Simulation summary

Compound  Space group  Case  Functional  Electron affinity [eV]
MnP2GeSe6  C2, monoclinic  two-dimensional crystal, 2 ML  DFT (PBE)  4.37
ordered Zr0.5Ti0.5O2(100)  Pmn21, orthorhombic  d_slab = 5.8 Å  optB88-vdW  3.62
zinc blende Sn0.5Ge0.5(110)  -  4.3-Å-thick slab passivated with hydrogen  DFT (PBEsol)  3.39
AlHfN2F(11-20)  P-6m2, hexagonal  d_slab = 6.6 Å  optB88-vdW  4.47